Crystal & Functional & Remark & Minimum energy thermochemically required for the reaction at 0 K [eV] \\
\hline
polar dissociation of an isolated SO$_2$F molecule to SO$_2$⁺ and F⁻ by electron impact & r2SCAN-D4//ωB97X-D3(BJ) & not checked against measurements & 10.89 \\
the gas-phase ion-pair formation e⁻ + CuCp(PF3) → Cu(PF3)⁺ + Cp⁻ + e⁻ & PBE0-D3(BJ)//ωB97X-D3(BJ) & not checked against measurements & 8.52 \\
dissociative ionization of gas-phase GaH(NH$_2$) by electron impact to give Ga(NH$_2$)⁺ + H + 2e⁻ & CCSD(T)//ωB97X-D3(BJ) & not checked against measurements & 9.87 \\
the gas-phase dissociative electron attachment e⁻ + Sb(OH) → Sb + OH⁻ & ωB97M-V//ωB97X-D3(BJ) & not checked against measurements & 1.35 \\